DFT results

## (100)-oriented rock-salt YS surface
GGA-PBE results
WF: 2.42 eV

## orthorhombic RbLaTiO4 [Pnma]
r²SCAN results
volumetric mass density: 4.98 g/cc
energy of cohesion: 6.16 eV per atom

## (001)-oriented orthorhombic BaPd2Si surface [Cmcm]
r²SCAN results
surface energy σ: 0.85 J m-2

## cryolite-type Na3ScCl6
r2SCAN with spin-orbit coupling, ΔSCF scaled to measurement results
A-band (¹S_0 → ³P_1) absorption energy EA of trivalent bismuth: 3.75 eV

## tau-boride Ni21Sn2B6
r²SCAN results
volumetric mass density: 8.84 g/cc
E_compound − E_competing phases: -24 meV atom⁻¹
energy of cohesion: 5.14 eV per atom
DOS(EF): 0.55 per eV per atom

## CaAcSi2 [Pmmn]
r²SCAN results
mean atomic volume: 26.4 A^3/atom

## tetragonal Y2Fe [I4/mcm], spin polarization neglected
GGA-PBE results
mean atomic volume: 23.3 A^3/atom

## rhombohedral Ni4ZnSb2 [R3m]
r²SCAN results
formation energy from the elements: -0.13 eV per atom

## GaSb:Zn ([Zn] = 10^18.95 cm⁻³, growth temperature 600 °C, anion share 0.5)
VASP (PBEsol with hybrid band edges) results
remark: in holes, at the solubility limit
log₁₀ of the upper limit on doping in cm⁻³: 20.22

## tetragonal BeGa2Se4 [I-4]
HSE06+D3 results
formation energy from the elements: -0.78 eV per atom

## (041)-oriented orthorhombic Ba3NiCu2 surface [Cmcm], spin polarization neglected
r²SCAN results
surface energy σ: 0.31 J m-2

## rhombohedral Ba3Al2Si2H4 [R-3m]
r2SCAN+rVV10 results
volumetric mass density: 3.79 g/cc
E_compound − E_competing phases: 31 meV atom⁻¹
energy of cohesion: 3.57 eV per atom

## orthorhombic V2MoO8 [Pmmn]
G0W0 from r2SCAN results
theoretical Eg (G0W0): 2.28 eV

## TiN: the TiN(001) surface with 2 Cl and 1 H added, and 1 Ti removed, structure 23adff
r²SCAN results
relative energy (starting structure = 0): -2.09 eV

## (10-11)-oriented trigonal MgIBr surface [P-3m1]
r2SCAN+rVV10 results
surface energy σ: 0.25 J m-2

## HfO2: polar orthorhombic HfO2 with 1 N, 1 Zr and 1 H added, and 1 Hf and 1 O removed, structure 6cf0b5
Our DFT code (PBEsol) results
relative energy (starting structure = 0): -0.31 eV

## cubic NiSi2 [Fm-3m]
r2SCAN+rVV10 results
volumetric mass density: 4.91 g/cc
E_compound − E_competing phases: -34 meV atom⁻¹
energy of cohesion: 5.21 eV per atom
DOS(EF): 0.27 per eV per atom
expt.: density 4.8 g/cm³ (cubic, calculated from X-ray lattice constants)

## C in Al14Ga32In2N48 at −2% strain
HSE (32% exact exchange) with Kumagai-Oba charge correction results
ε(+/−) depth: 0.156 eV
defect correlation energy U: 0.625 eV
Franck-Condon ionization energy: 1.55 eV

## tetragonal ordered MgSe0.5S0.5 [P4/mmm]
r2SCAN+rVV10 results
volumetric mass density: 3.51 g/cc
E_compound − E_competing phases: 22 meV atom⁻¹
energy of cohesion: 3.92 eV per atom

## Si: silicon with 3 Au added and 1 Si removed, in charge state −1, structure dd8cf4
r²SCAN results
relative energy (starting structure = 0): -1.13 eV

## monoclinic AlWN3 [Cc]
HSE results
theoretical minimum vertical gap between the valence and conduction bands: 2.89 eV

## tetragonal Ga2O3 [I4/mmm]
r2SCAN+rVV10 results
volumetric mass density: 6.15 g/cc
E_compound − E_competing phases: 361 meV atom⁻¹
energy of cohesion: 4.71 eV per atom
expt.: Ga2O3 (C2/m): cohesive energy 4.94 eV per atom (heats of formation); Ga2O3 (hexagonal): density 6440 kg/m³

## Pa [I4/mmm]
r²SCAN results
formation energy from the elements: 0.00 eV per atom

## GaN: GaN with 1 C and 1 O added, and 1 N removed, in charge state +2, structure 0c1b67
r²SCAN results
relative energy (starting structure = 0): -4.99 eV

## Zr3Si5/Si (1/3 Ga in plane 1, doping 2.5 × 10²⁰ cm⁻³)
GGA-PBEsol results
ideal work of adhesion: 2.69 J m-2
depth of the Fermi level in the slab's own bands: 0.0057 eV

## cubic Ba2OsH6 [Fm-3m]
HSE06 with spin-orbit coupling results
valence-band-edge valley splitting calculated with HSE06: 0.000 meV
Eg^dir − Eg (HSE06+SOC): 0.31 eV

## cubic Na3TlI4 [Pm-3m]
r2SCAN+rVV10 results
mean atomic volume: 36.0 A^3/atom

## tetragonal Gd2Cu2In [P4/mbm]
r²SCAN results
mean atomic volume: 21.6 A^3/atom

## hexagonal RaAuBi [P-6m2]
r2SCAN+rVV10 results
volumetric mass density: 10.19 g/cc
E_compound − E_competing phases: 18 meV atom⁻¹
energy of cohesion: 3.50 eV per atom
DOS(EF): 0.05 per eV per atom

## tetragonal Sr2BeGe2O7 [P-421m]
the Wannier-Mott model (on r2SCAN's masses and permittivity) results
Wannier-Mott exciton binding energy: 0.606 eV
exciton radius in the hydrogenic Wannier-Mott model: 3.9 Å

## (111)-oriented orthorhombic LuPt surface [Cmcm]
GGA-PBE results
WF: 3.67 eV

## tetragonal Th2COF2 [P-4m2]
HSE results
theoretical band gap: 2.42 eV